{"compound": "bare Mo(110)", "system": "TaCl5 adsorbed on a full inhibitor layer of aniline (bound by aniline → C6H6N* + ½ H2; 2.6 per nm²), 1.54 nm² cell, gas at 10 Pa", "method": "transition-state theory on rev-vdW-DF2//r2SCAN+rVV10", "remark": "not checked against measurements; with estimated vibrations", "lg θ_eq for molecular adsorption at 400 °C, with no reactions considered": -8.1}
{"compound": "a-Si3N4 with 4.3 NH2/nm² and 4.3 NH/nm²", "system": "RuO4 adsorbed on a full inhibitor layer of 2,2,6,6-tetramethyl-3,5-heptanedione (enol) (bound by Hthd + NH2* → C11H19O2* + NH3; 1.7 per nm²), less one molecule per cell,, lateral cell area 1.16 nm², under 10 Pa of gas", "method": "transition-state theory on HSE06-D3(BJ)//r2SCAN+rVV10", "remark": "not checked against measurements; one patch of a glass that a learned potential made; the reference layer relaxed to a lower form; the slab has a lower form; with estimated vibrations", "lg θ_eq for molecular adsorption at 250 °C, with no reactions considered": -5.3}
{"compound": "bare ruthenium(0001)", "system": "(2,4-dimethylpentadienyl)(ethylcyclopentadienyl)ruthenium adsorbed on a full inhibitor layer of (dimethylamino)trimethylsilane (bound by SiMe3(NMe2) → SiC5H14N* + ½ H2; 1.9 per nm²), lateral cell area 1.57 nm², under 10 Pa of gas", "method": "transition-state theory on optB88-vdW//r2SCAN+rVV10", "remark": "not checked against measurements; with estimated vibrations", "lg θ_eq for molecular adsorption at 250 °C, with no reactions considered": -7.8}
{"compound": "OH-terminated amorphous SiO2 (4.1 OH nm⁻²)", "system": "trimethoxy(phenyl)silane adsorbed, lateral cell area 1.45 nm², under 10 Pa of gas", "method": "transition-state theory on HSE06-D3(BJ)//r2SCAN+rVV10", "remark": "not checked against measurements; one patch of a glass that a learned potential made; the slab has a lower form", "lg θ_eq for molecular adsorption at 250 °C, with no reactions considered": -1.2}
{"compound": "bare tungsten(110)", "system": "MoCl5 adsorbed on a full inhibitor layer of p-toluidine (bound by toluidine → C7H8N* + ½ H2; 2.0 per nm²), less one molecule per cell,, lateral cell area 1.48 nm², under 10 Pa of gas", "method": "transition-state theory on optB88-vdW//r2SCAN+rVV10", "remark": "not checked against measurements; with estimated vibrations", "lg θ_eq for molecular adsorption at 400 °C, with no reactions considered": 0.0}
{"compound": "amorphous Al2O3 with 7.2 OH per nm²", "system": "CF3C2H4SH adsorbed, 1.11 nm² cell, gas at 10 Pa", "method": "transition-state theory on rev-vdW-DF2//r2SCAN+rVV10", "remark": "not checked against measurements; one patch of a glass that a learned potential made; the slab has a lower form", "lg θ_eq for molecular adsorption at 250 °C, with no reactions considered": -6.7}
{"compound": "amorphous HfO2 with 6.7 OH per nm²", "system": "1,3-dimethylimidazol-2-ylidene adsorbed, 1.19 nm² cell, gas at 10 Pa", "method": "transition-state theory on rev-vdW-DF2//r2SCAN+rVV10", "remark": "not checked against measurements; one patch of a glass that a learned potential made", "lg θ_eq for molecular adsorption at 250 °C, with no reactions considered": -0.4}
{"compound": "bare Cu(111)", "system": "RuO4 adsorbed on a full inhibitor layer of 1-hexyne (bound by BuCCH → C6H9* + ½ H2; 6.1 per nm²), less one molecule per cell,, 1.48 nm² cell, gas at 10 Pa", "method": "transition-state theory on optB88-vdW//r2SCAN+rVV10", "remark": "not checked against measurements; the inhibitors move aside, over an unknown barrier; with estimated vibrations", "lg θ_eq for molecular adsorption at 250 °C, with no reactions considered": 0.0}